At the r2SCAN level, Si on La's site next to interstitial O in hexagonal La2O3 (P-3m1) (charge -1, at a 4-fold site of O, C1 but nearly Cs symmetry, local vibrational mode: the 3rd highest of 5) (remark: the structure may be metastable in r2SCAN) shows a proportion of the vibrational mode's kinetic energy localised on the silicon of the defect of 0.44, a KE(O)/KE(mode) for O at 1.67 Å from defect Si (higher ratio of 2 such atoms) of 0.22, a squared amplitude of the normalised mass-weighted eigenvector on one O atom at a distance of 1.68 Å from the defect Si of 0.22, a fraction of the mode's kinetic energy on an O atom 1.67 Å from the defect's Si (smaller fraction of 2 such atoms) of 0.10 and a polar angle θ of the displacement relative to c (defect Si) of 84 deg.
At the r2SCAN level, substitutional O on the Se site complexed with substitutional O on the Se site (O_Se–O_Se) in 2H-tungsten diselenide (P63/mmc) (2H polytype, at the measured lattice, charge 0, D3h symmetry, local vibrational mode: the highest of 4, shared by the defect's O and O) shows a fractional contribution to the mode's kinetic energy from the defect's other oxygen atom of 0.50, a mode kinetic energy fraction on one of the two defect O atoms of 0.49 and an inclination to the c axis of the motion of the other atom of the defect's oxygen pair of 0 deg.